First-principles data

[r²SCAN ΔSCF on r²SCAN+rVV10 geometries] fluorine-passivated Si(100)-2×1 surface with a single F on every dimer atom, C atom (in C5H2F6O2; bonded to O and 2 C) of reacted hexafluoroacetylacetone (enol) (inserted into a surface Si-Si bond), 0.85 nm⁻² coverage (remark: its lab check passed, but had no case like this; other products may be lower): C 1s binding energy (referenced to the vacuum level of the adsorbate-free surface, calibrated to one measured line) = 292.51 eV
[PBEsol ΔSCF on r²SCAN+rVV10 geometries] β-Si₃N₄(0001) slab terminated by 6.0 OH and 6.0 NH per square nanometer of surface, C atom (in C12H33N4Zr; bonded to 3 H and N; C-N 1.45 Å) of reacted Zr(NEtMe)4 (turned into C12H33N4Zr (with H from the slab, on O)), 0.67 nm⁻² coverage (remark: its lab check passed, but had no case like this; the surface is metastable, as it has a lower form; other products may be lower): C 1s binding energy (referenced to the vacuum level of the adsorbate-free surface, calibrated to one measured line) = 290.50 eV
[HSE06 ΔSCF on r²SCAN+rVV10 geometries] amorphous HfO₂ bearing 6.7 fluorine atoms per square nanometer, C atom (bonded to 2 H, C and Al, and to Hf of the surface) of intact adsorbed AlEt3, 0.84 nm⁻² coverage (remark: its lab check passed, but had no case like this; one small patch, and a learned potential made the glass; the surface is metastable, as it has a lower form): C 1s binding energy (referenced to the vacuum level of the adsorbate-free surface, calibrated to one measured line) = 289.26 eV
[RPBE ΔSCF on r²SCAN+rVV10 geometries] pristine ruthenium (0001) substrate, C atom (bonded to H, 2 C and Zr, and to Ru of the surface) of intact adsorbed ZrCp(NMe2)3, 0.99 nm⁻² coverage (remark: its lab check passed, but had no case like this; partly dissociated, with a bond stretched by over 18%): C 1s binding energy (referenced to the Fermi level, calibrated to one measured line) = 284.49 eV